{"compound": "diamond cubic Si", "space_group": "Fd-3m", "system": "interstitial Ru, charge -1, spin 1/2, about D2d symmetry, nucleus: Ru with 10 Si at 2.44 to 2.73 Å, part of the defect and with the most spin", "method": "DFT-HSE06", "remark": "transition-metal guests' couplings missed their lab check; the orbital term is left out, and may be large", "smallest-magnitude principal value of the ¹⁰¹Ru hyperfine tensor [MHz]": 47.3, "intermediate-magnitude principal value of the ¹⁰¹Ru hyperfine tensor [MHz]": 47.3, "¹⁰¹Ru A-tensor eigenvalue with the largest absolute value [MHz]": 96.0, "core-polarization part of the isotropic ¹⁰¹Ru hyperfine coupling [MHz]": 17.1}
{"compound": "monoclinic HfZrO4 (hafnium zirconium oxide)", "space_group": "Pc", "system": "silicon substituting for hafnium (Si(Hf)), polar orthorhombic phase, Hf and Zr in alternate (001) planes, charge -1, spin 1/2, about C1 symmetry, nucleus: O with 1 Si at 1.69 Å and 2 Zr at 2.09 to 2.27 Å, 1.69 Å from the atom with the most spin", "method": "DD-PBE0 on HSE06 geometries", "isotropic ¹⁷O hyperfine constant A_iso [MHz]": -36.0, "axial component of the ¹⁷O hyperfine tensor, (A∥ − A_iso)/2 [MHz]": -6.49, "quadrupolar coupling constant χ of oxygen-17 [MHz]": -3.39, "Voronoi atomic spin population ρ [electrons]": 0.040}
{"compound": "cleavage of the Rh(CO)2–I bond in gas-phase RhI(CO)2", "method": "ωB97M-V//ωB97X-D3(BJ)", "remark": "not checked against measurements", "bond dissociation energy (BDE) at 0 K [eV]": 2.53}
{"compound": "MoSi2", "space_group": "I4/mmm", "system": "C11b structure, in shear on (011) along [100], other stresses relaxed", "method": "DFT-PBEsol", "true (Cauchy) shear stress when sheared by 1.4% [GPa]": 2.82, "true (Cauchy) shear stress when sheared by 3.5% [GPa]": 7.02, "true (Cauchy) shear stress when sheared by 7% [GPa]": 13.8, "true (Cauchy) shear stress when sheared by 10.5% [GPa]": 19.9, "true (Cauchy) shear stress when sheared by 14% [GPa]": 24.8}
{"compound": "Ir(111) with adsorbed CH3C(CH)(CH3)NH2", "method": "rev-vdW-DF2", "smallest bond length between C of the adsorbate and Ir of the surface [Å]": 2.08, "smallest bond length between N of the adsorbate and Ir of the surface [Å]": 2.13, "carbon–carbon bond length in the adsorbate [Å]": 1.53, "C-N bond length of the adsorbed species [Å]": 1.51}
{"compound": "aqueous cleavage of the Si-O bond of Si(OH)2-O in the ring Si(OH)2O(SiH2O)3 (a cluster model of SiO2) by HF with H3O⁺", "system": "3 extra explicit H2O, [preassociated etchant] = 1 M, associative mechanism", "method": "PBE0-D3(BJ)/SMD//B3LYP-D4", "remark": "this method missed its lab check; the change with temperature is unreliable", "base-10 logarithm of the per-bond Eyring rate in s⁻¹ at 80 °C and a pre-associated etchant concentration of 1 mol L⁻¹": 1.3}
{"compound": "transition state in the aqueous cleavage of the Ge-H bond of Ge(GeH3)2(SiH3)-H (a cluster model of SiGe) by HF2⁻", "system": "3 further explicit waters, etchant at 1 mol/L, direct path with no adduct; at this point: Ge-F forms, Ge-H breaks and H transfer", "method": "ωB97M-V/SMD//B3LYP-D4", "Wiberg bond order (WBO) of the germanium–hydrogen bond to the leaving group": 0.35, "IAO net charge q(Ge) of the central atom [e]": 0.28, "IAO charge q(H) of the leaving atom [e]": -0.27, "bond order (Wiberg) of the nascent Ge–F bond": 0.34}
{"compound": "Si2N2O glass", "system": "reaction Si-O + NH3 → Si-NH2 + H-O of one molecule with one Si-O bond, single typical site: bond length 1.61 Å, Si under attack with 3 O and 1 N neighbors, departing O with 2 Si neighbors and a bond angle of 122°", "method": "r2SCAN on r2SCAN+rVV10 geometries", "remark": "barely checked against measurements; a learned potential made the glass; other bonds change too; probably about 0.2 eV too low, to judge by coupled cluster on molecules; includes the molecule's move from another atom, where it may react more easily; the attacked bond doesn't fully break", "ΔE‡ relative to the molecule's lowest minimum beside the bond [eV]": 2.81}
{"compound": "H2O2 + Ge(OH)3(OGe(OH)3) → Ge(OH)3(OOH) + Ge(OH)4 (in water)", "system": "non-ionized species at 1 mol·L⁻¹ in pure water, solvent not modeled explicitly", "method": "PBE0-D3(BJ)/SMD//B3LYP-D4", "remark": "checked against only a few measurements", "ΔG_rxn at 25 °C [kJ/mol]": 15.0}
{"compound": "amorphous Si3N4 with 4.3 NH2 and 4.3 NH per nm²", "system": "MoCl5 adsorbed on a full inhibitor layer of benzotriazole (bound by benzotriazole + NH2* → C6H4N3* + NH3; 3.4 per nm²), less one molecule per cell,, 1.16 nm² cell", "method": "optB88-vdW//r2SCAN+rVV10", "remark": "not checked against measurements; one patch of a glass that a learned potential made; the slab has a lower form", "non-dissociative adsorption energy (negative if bound) [eV]": -1.44}
{"compound": "clean Cu(111)", "system": "tetrakis(dimethylamido)hafnium adsorbed on a full inhibitor layer of HCOOH (bound by HCOOH → CHO2* + ½ H2; 6.7 per nm²), surface cell area 1.48 nm²", "method": "transition-state theory on optB88-vdW//r2SCAN+rVV10", "remark": "not checked against measurements; with estimated vibrations", "log10 of the molecular desorption rate constant in s⁻¹ at 150 °C": 9.9, "log10 of the molecular desorption rate constant in s⁻¹ at 250 °C": 12.3}
{"compound": "amorphous SiO2 after drying, with 1.4 free OH/nm² and exposed, strained Si centers", "system": "F atom (bonded to Xe, and to Si of the surface) of intact adsorbed XeF2, 0.69 nm⁻² coverage", "method": "r2SCAN+rVV10", "remark": "one small patch, and a learned potential made the glass; the surface is metastable, as it has a lower form; at best metastable, as a reacted form is lower", "d(F–Xe) [Å]": 2.20, "adsorbate–surface F–Si bond length [Å]": 1.78, "Δz above the uppermost heavy atom of the adsorbate-free surface [Å]": 0.0}